Compound, System, Method, Remark, Result
metal-ferroelectric-metal stack of (001)-oriented P4mm PbZr0.5Ti0.5O3 and Pd(001) electrodes at zero bias, "17 cation planes thick, ending in (Zr,Ti)O2, ordered alloy, fcc Pd strained to fit the film, abrupt single-domain model, planes counted from the interface that the polarization points away from", r²SCAN+rVV10, not checked against measurements, N(EF) in cation plane 7 1.2e-06 per eV per cation; N(EF) in cation plane 8 1.8e-06 per eV per cation; N(EF) in cation plane 9 5.3e-07 per eV per cation; N(EF) in cation plane 10 6.4e-06 per eV per cation; N(EF) in cation plane 11 1.9e-05 per eV per cation; N(EF) in cation plane 12 6.7e-05 per eV per cation
Pt(111)/w-Al0.67Sc0.33N(0001)/Pt(111) capacitor in short circuit, "8 cation planes thick, ordered alloy with zigzag chains of the rarer cation, fcc Pt strained to fit the film, abrupt single-domain model, with Ti in place of the metal of the electrode's first plane at its top interface, polarized toward the top interface, planes counted from the interface that the polarization points away from", r²SCAN+rVV10, not checked against measurements; an electrode reconstructed, N(EF) in cation plane 7 0.0084 per eV per cation; N(EF) in cation plane 8 0.059 per eV per cation
a shorted capacitor of wurtzite Ga0.67Sc0.33N (0001) between Cu(111) electrodes, "8 cation planes thick, ordered alloy with zigzag chains of the rarer cation, fcc Cu strained to fit the film, abrupt single-domain model, planes counted from the interface that the polarization points away from", r²SCAN+rVV10, not checked against measurements, N(EF) in cation plane 7 0.023 per eV per cation; N(EF) in cation plane 8 0.092 per eV per cation
"MFM capacitor at V = 0 (film: Pca21 Hf0.5Zr0.5O2 (001), both electrodes: W (110))", "8 cation planes thick, ordered alloy, bcc W strained to fit the film, single domain, polarization counted from cubic fluorite, with Ga in place of all the outermost cations and 1/2 O removed for each outermost cation at its top interface, polarized toward the top interface, planes counted from the interface that the polarization points away from", r²SCAN+rVV10, not checked against measurements; an interface reacted, N(EF) in cation plane 7 0.0086 per eV per cation; N(EF) in cation plane 8 0.071 per eV per cation